Computed values

C on O's site with added H near the interface of amorphous SiO2 on amorphous InGaZnO4, 6.7 Å into the amorphous InGaZnO4 from interface 2 by DFT-HSE06 (remark: one site in one model; shallow levels aren't counted; the passivant doesn't stay bonded at the defect; a nearby site is lower; a lower state of another sort isn't counted; includes a wider rearrangement of the stack; its depth differs with its charge) => stable charge across the gap of amorphous InGaZnO4 7 e
Na_i near the a-Al2O3/a-InGaZnO4 interface, 1.6 Å into the amorphous InGaZnO4 from interface 1, bonded to 4 O at charge +1 by HISS (remark: one site in one model; shallow levels aren't counted) => stable charge across the gap of amorphous InGaZnO4 1 e
substitutional titanium (Ti_Ga) near the interface in an amorphous HfO2-on-InGaZnO4 stack, both layers amorphous, distance from interface 1 into the amorphous InGaZnO4: 2.9 Å by DFT-HSE06 (remark: one site in one model; shallow levels aren't counted) => stable charge across the gap of amorphous InGaZnO4 1 e